When Rh(CH2CHCH2)(CO)2 + CH3SH → Rh(CH3S)(CO)2 + CH3CHCH2 (gas-phase protonolysis) is calculated with r²SCAN-D4//ωB97X-D3(BJ) (remark: the same calculation in ωB97M-V missed its lab check on transition metals' reaction enthalpies), the enthalpy change from reactants to products at 298 K is 31.6 kJ/mol.
We ran r²SCAN-D4//ωB97X-D3(BJ) on the addition reaction WO2Cl2 + HBr → WO(OH)BrCl2 in the gas phase (remark: not checked against measurements) and found that its enthalpy change from reactants to products at 298 K is -40.9 kJ/mol.
When the vapor-phase conversion of Pt(CH3)2(CO) and N2O to PtO(CH3)2(CO) and N2 via oxygen transfer is calculated with CCSD(T)//ωB97X-D3(BJ) (remark: the same calculation in ωB97M-V missed its lab check on transition metals' reaction enthalpies), the enthalpy change from reactants to products at 298 K is -97.9 kJ/mol.
When the gas-phase abstraction Ti(N(CH3)2)2Cl2 + CH3 → Ti(CH3NCH2)(N(CH3)2)Cl2 + CH4 is calculated with r²SCAN-D4//ωB97X-D3(BJ) (remark: the same calculation in ωB97M-V missed its lab check on transition metals' reaction enthalpies), the enthalpy change from reactants to products at 298 K is -66.8 kJ/mol.
We ran CCSD(T)//ωB97X-D3(BJ) on the gas-phase reaction Al(CH3CH(CH3)O)(CH3)2 + Si(NH2)(OSiH3)3 → Al(CH3CH(CH3)O)(CH3)(NH2) + Si(CH3)(OSiH3)3 (second reactant: a molecular model of an amino group on oxide; surface modeled: silicon oxynitride) (remark: not checked against measurements) and found that its enthalpy change from reactants to products at 298 K is -30.3 kJ/mol.
When the gas-phase abstraction W((CH3)3CN)2(N(CH3)2)2 + H → W((CH3)3CN)2(CH3NCH2)(N(CH3)2) + H2 is calculated with PBE0-D3(BJ)//ωB97X-D3(BJ) (remark: the same calculation in ωB97M-V missed its lab check on transition metals' reaction enthalpies), the enthalpy change from reactants to products at 298 K is -54.5 kJ/mol.
When the protonolysis channel of the gas-phase IrCl3 + (CH3)3CNH2 reaction leading to Ir((CH3)3CNH)Cl2 + HCl is calculated with PBE0-D3(BJ)//ωB97X-D3(BJ) (remark: the same calculation in ωB97M-V missed its lab check on transition metals' reaction enthalpies; strong spin-orbit coupling is left out), the enthalpy change from reactants to products at 298 K is -49.2 kJ/mol.
We ran PW6B95-D3(BJ)//ωB97X-D3(BJ) on the gas-phase ligand exchange Rh(hfac)(CO)2 + SiH(CH3)3 → RhH(CO)2 + Si(CH3)3(OC(CF3)(CHC(CF3)(O))) (hfac: hexafluoroacetylacetonate) (remark: not checked against measurements) and found that its enthalpy change from reactants to products at 298 K is 82.7 kJ/mol.
When Al(CH3)(OH)2 + H2O → Al(OH)3 + CH4 (gas-phase protonolysis) is calculated with PBE0-D3(BJ)//ωB97X-D3(BJ), the enthalpy change from reactants to products at 298 K is -124.4 kJ/mol.
When the formation of Si(OCH2)(OCH3)3 and HCl from Si(OCH3)4 and a free Cl atom via gas-phase abstraction is calculated with PW6B95-D3(BJ)//ωB97X-D3(BJ), the enthalpy change from reactants to products at 298 K is -28.4 kJ/mol.
When the gas-phase reaction Hf(MeCp)2(CH3)2 + cyclo[CH2SiH2CH2SiH2] → Hf(CH2SiH2CH2SiH2(cyclo[CHCHCHCHC(CH3)]))(MeCp)(CH3)2 (second reactant: a molecular model of a carbosilane ring of two Si; surface modeled: a low-k organosilicate) is calculated with PBE0-D3(BJ)//ωB97X-D3(BJ) (remark: not checked against measurements), the enthalpy change from reactants to products at 298 K is 56.1 kJ/mol.
When the gas-phase metathesis WOF4 + SiH3N(CH3)2 → WO(N(CH3)2)F3 + SiH3F is calculated with PBE0-D3(BJ)//ωB97X-D3(BJ) (remark: not checked against measurements), the enthalpy change from reactants to products at 298 K is -53.9 kJ/mol.
We ran PBE0-D3(BJ)//ωB97X-D3(BJ) on the gas-phase ligand exchange Ru(dmpd)2 + AlCl3 → Ru(dmpd)Cl + Al(dmpd)Cl2 (dmpd: 2,4-dimethylpentadienyl) (remark: not checked against measurements) and found that its enthalpy change from reactants to products at 298 K is 124.4 kJ/mol.
When the gas-phase ligand exchange TiH2Br2 + SiH4 → TiH3Br + SiH3Br is calculated with ωB97M-V//ωB97X-D3(BJ) (remark: not checked against measurements), the enthalpy change from reactants to products at 298 K is 116.7 kJ/mol, the reaction free energy ΔG at 100 °C and 1 bar is 112.4 kJ/mol, the reaction free energy ΔG at 200 °C and 1 bar is 110.9 kJ/mol, the reaction free energy ΔG at 300 °C and 1 bar is 109.2 kJ/mol and the reaction free energy ΔG at 400 °C and 1 bar is 107.4 kJ/mol.
When MoCl4 + GeH3 → MoCl3 + GeH3Cl (abstraction, gas phase) is calculated with r²SCAN-D4//ωB97X-D3(BJ) (remark: the same calculation in ωB97M-V missed its lab check on transition metals' reaction enthalpies), the enthalpy change from reactants to products at 298 K is -50.1 kJ/mol.
We ran CCSD(T)//ωB97X-D3(BJ) on WO2ClI + HI → WO2I2 + HCl (gas-phase protonolysis) (remark: the same calculation in ωB97M-V missed its lab check on transition metals' reaction enthalpies) and found that its enthalpy change from reactants to products at 298 K is -1.5 kJ/mol.
We ran PW6B95-D3(BJ)//ωB97X-D3(BJ) on RhF6 + HCOOH → Rh(HCOO)F5 + HF (gas-phase protonolysis) (remark: the same calculation in ωB97M-V missed its lab check on transition metals' reaction enthalpies; a species has a lower, rearranged form) and found that its enthalpy change from reactants to products at 298 K is -73.9 kJ/mol.
When the gas-phase insertion WH2Cp2 + SiF2 → WH(SiHF2)Cp2 is calculated with r²SCAN-D4//ωB97X-D3(BJ) (remark: the same calculation in ωB97M-V missed its lab check on transition metals' reaction enthalpies), the enthalpy change from reactants to products at 298 K is -202.5 kJ/mol.
We ran r²SCAN-D4//ωB97X-D3(BJ) on the gas-phase oxidative addition IrH(PF3)3 + CH4 → IrH2(CH3)(PF3)3 (remark: the same calculation in ωB97M-V missed its lab check on transition metals' reaction enthalpies) and found that its enthalpy change from reactants to products at 298 K is -31.9 kJ/mol.
We ran CCSD(T)//ωB97X-D3(BJ) on the ligand redistribution MoF6(g) + GeH4(g) → MoHF5(g) + GeH3F(g) (remark: not checked against measurements) and found that its enthalpy change from reactants to products at 298 K is 59.1 kJ/mol.
When Ta(CH3O)Cl4 + CH3OH → Ta(CH3O)2Cl3 + HCl (gas-phase protonolysis) is calculated with r²SCAN-D4//ωB97X-D3(BJ) (remark: the same calculation in ωB97M-V missed its lab check on transition metals' reaction enthalpies), the enthalpy change from reactants to products at 298 K is -27.1 kJ/mol.
When TiCl3I + HI → TiCl2I2 + HCl (gas-phase protonolysis) is calculated with r²SCAN-D4//ωB97X-D3(BJ) (remark: the same calculation in ωB97M-V missed its lab check on transition metals' reaction enthalpies), the enthalpy change from reactants to products at 298 K is 11.3 kJ/mol.
We ran PBE0-D3(BJ)//ωB97X-D3(BJ) on the gas-phase reaction Hf(CH3)2Cp2 + Si(NH2)4 → Hf(CH3)2(NH2)Cp + Si(NH2)3(cyclo[CHCHCHCHCH]) (second reactant: a molecular model of an amino group; surface modeled: silicon nitride) (remark: not checked against measurements) and found that its enthalpy change from reactants to products at 298 K is 134.1 kJ/mol.
When the gas-phase ligand exchange Pt(CH3)3Cp + Zn(C2H5)2 → Pt(C2H5)(CH3)2Cp + Zn(C2H5)(CH3) is calculated with PW6B95-D3(BJ)//ωB97X-D3(BJ) (remark: not checked against measurements), the enthalpy change from reactants to products at 298 K is -21.7 kJ/mol.
We ran PW6B95-D3(BJ)//ωB97X-D3(BJ) on the gas-phase ligand exchange AlH(CH3)2 + Si(CH3)3(N(CH3)2) → Al(N(CH3)2)(CH3)2 + SiH(CH3)3 (remark: not checked against measurements) and found that its enthalpy change from reactants to products at 298 K is -42.4 kJ/mol.
We ran ωB97M-V//ωB97X-D3(BJ) on RhH(CO)4 + NH2 → Rh(CO)4 + NH3 (abstraction, gas phase) (remark: this method missed its lab check on transition metals' reaction enthalpies) and found that its enthalpy change from reactants to products at 298 K is -159.0 kJ/mol, its reaction free energy ΔG at 100 °C and 1 bar is -160.2 kJ/mol, its reaction free energy ΔG at 200 °C and 1 bar is -160.3 kJ/mol, its reaction free energy ΔG at 300 °C and 1 bar is -160.2 kJ/mol and its reaction free energy ΔG at 400 °C and 1 bar is -159.9 kJ/mol.
When the gas-phase ligand exchange Hf(N(CH3)2)3Cp + SiH2Cl2 → Hf(N(CH3)2)2CpCl + SiH2ClN(CH3)2 is calculated with PW6B95-D3(BJ)//ωB97X-D3(BJ) (remark: not checked against measurements), the enthalpy change from reactants to products at 298 K is -95.1 kJ/mol.
We ran CCSD(T)//ωB97X-D3(BJ) on the ligand redistribution BH(CH3)2(g) + AlH3(g) → BH2CH3(g) + AlH2(CH3)(g) (remark: not checked against measurements) and found that its enthalpy change from reactants to products at 298 K is 9.9 kJ/mol.
We ran r²SCAN-D4//ωB97X-D3(BJ) on the silyl-transfer reaction GeCl4 + Si2Cl6 → GeCl3SiCl3 + SiCl4 in the gas phase (remark: not checked against measurements) and found that its enthalpy change from reactants to products at 298 K is -44.1 kJ/mol.
When the gas-phase oxidative addition Rh(EtCp) + SiHCl3 → RhH(SiCl3)(EtCp) is calculated with PBE0-D3(BJ)//ωB97X-D3(BJ) (remark: the same calculation in ωB97M-V missed its lab check on transition metals' reaction enthalpies; an atom bridges the metal and another atom in the product), the enthalpy change from reactants to products at 298 K is -229.0 kJ/mol.
When the gas-phase ligand exchange ZrCl4 + SiF4 → ZrCl3F + SiClF3 is calculated with PW6B95-D3(BJ)//ωB97X-D3(BJ) (remark: not checked against measurements), the enthalpy change from reactants to products at 298 K is 35.5 kJ/mol.
We ran CCSD(T)//ωB97X-D3(BJ) on the gas-phase protolysis Ni(CH2CHCH2)2 + CH3C(O)OH → Ni(CH2CHCH2)(CH3C(O)O) + CH3CHCH2 (remark: the same calculation in ωB97M-V missed its lab check on transition metals' reaction enthalpies; a large T1 diagnostic) and found that its enthalpy change from reactants to products at 298 K is -43.0 kJ/mol.